Within RPBE//rev-vdW-DF2, the reaction AlH2(N(CH3)3)* → AlH(N(CH3)3)* + H* on Al/Ir-terminated IrAl(110) (remark: this method puts whole depositions too far uphill; a bond is so stretched that an adsorbate may be little more than its pieces) is found to have a reaction energy with each species adsorbed separately of -0.17 eV.

The reaction [C2H3O2]* + MoO2Cl2 → Cl* + [C2H3O2]MoO2Cl* at a full inhibitor layer of acetic acid (bound by AcOH → C2H3O2* + ½ H2; 7.6 per nm²), less one molecule per cell, on bare Ru(0001) surface (lateral cell area: 1.57 nm²) was studied in optB88-vdW//r²SCAN+rVV10 (remark: not checked against measurements), where its energy change of reaction from isolated reactants to adsorbed products equals -0.82 eV.

The reaction O-H* + Ru(EtCp)2 → O-Ru(EtCp)* + EtCpH (Ru(EtCp)2 = bis(ethylcyclopentadienyl)ruthenium) at a full inhibitor layer of (dimethylamino)trimethylsilane (bound by SiMe3(NMe2) + H* → SiC3H9* + C2H7N; 3.4 per nm²), less one molecule per cell, on Si(100)-(2×1), with one OH and one H on each dimer, and every OH on the same side of the row (1.18 nm² cell) was studied in optB88-vdW//r²SCAN+rVV10 (remark: not checked against measurements; the separated products may be too high), where its ΔE, separated reactants → separated products equals 1.71 eV.

Within rev-vdW-DF2 on r²SCAN+rVV10 geometries, the reaction Si-CH3 + HCl → Si-Cl + CH4 of one molecule with one Si-CH3 bond in hydrogenated amorphous silicon carbide (SiC:H) with 42% H (modelled as Si40C44H60) (at one 1.89 Å bond picked for a low product, with the attacked Si bonded to 4 C, and the leaving C to 3 H and 1 Si at angles of 104°, 109° and 122° to the bond) (remark: the same calculation in r2SCAN+rVV10 missed its lab check on reaction energies; the glass is a bond-switching model) is found to have a reaction energy E_rxn (w.r.t. the isolated molecule and bare glass, by-product outgassed, negative if downhill) of -1.31 eV.

Within r²SCAN+rVV10, the reaction SiH2(NEt2)2 → SiH(NEt2)2* + H* (SiH2(NEt2)2 = bis(diethylamino)silane) on bare W(110) surface (lateral cell area: 1.13 nm²) (remark: not checked against measurements) is found to have an energy change of reaction from isolated reactants to adsorbed products of -4.32 eV.

CH3CCH(a) → CH3CC(a) + H(a) on the Al-terminated (100) face of RuAl was studied in RPBE//rev-vdW-DF2 (remark: not checked against measurements; the program warned about an electronic state), where its reaction energy with each species adsorbed separately equals 0.54 eV.

The reaction Si-O + HF → Si-F + H-O of one molecule with one Si-O bond in organosilicate glass (SiCOH) with CH2 as a quarter of its bridges (modelled as Si32C16O48H32) (at one 1.62 Å bond picked for a low product, with the attacked Si bonded to 4 O, and the leaving O to 2 Si at an angle of 162° to the bond) was studied in r²SCAN+rVV10 (remark: this method missed its lab check on reaction energies; the glass is a bond-switching model), where its reaction energy ΔE referenced to the isolated molecule and the bare glass, negative if favorable equals -0.65 eV.

The reaction [C2F3O2]* + Hf(NMe2)4 → NMe2* + [C2F3O2]Hf(NMe2)3 (Hf(NMe2)4 = tetrakis(dimethylamido)hafnium) at a full inhibitor layer of CF3COOH (bound by CF3COOH + OH* → C2O2F3* + H2O; 3.4 per nm²) on OH-terminated amorphous SiO2 (4.1 OH nm⁻²) (lateral cell area: 1.45 nm²) was studied in r²SCAN+rVV10 (remark: not checked against measurements; one patch of a glass that a learned potential made; the separated products may be too high; the slab has a lower form), where its ΔE, separated reactants → separated products equals -1.09 eV.